| Formula | Case | Theory | Remark | Quadrupole coupling C_Q of ¹⁷O [MHz] |
|---|---|---|---|---|
| amorphous In-Zn oxide (In:Zn = 1:3) | O atom (bonded to 3 In and 1 Zn; to 2 In and 2 Zn without the defect; 2.99 Å from the defect) at an O vacancy holding two H (charge 0; as two H on metals; the missing O was bonded to 3 In and 1 Zn; nearest metals In at 1.7 Å, Zn at 2.3 Å, In at 2.4 Å, In at 2.7 Å and In at 3.6 Å) | LAK on r²SCAN geometries | such values missed their lab check; a learned potential made the glass | 2.46 |
| a-In-Zn-O (cation ratio In:Zn = 5:1) | O atom (bonded to 3 In and 1 Zn; 3.51 Å from the defect) at an O vacancy holding one H (charge -1; as H on metal; the missing O was bonded to 4 In; nearest metals In at 1.7 Å, In at 2.4 Å, In at 2.4 Å, In at 2.8 Å and Zn at 3.4 Å) | HSE06 on r²SCAN geometries | such values missed their lab check; a learned potential made the glass; metals trap two of the electrons, and in HSE06 such forms are almost never as stable as charge +1 | -1.47 |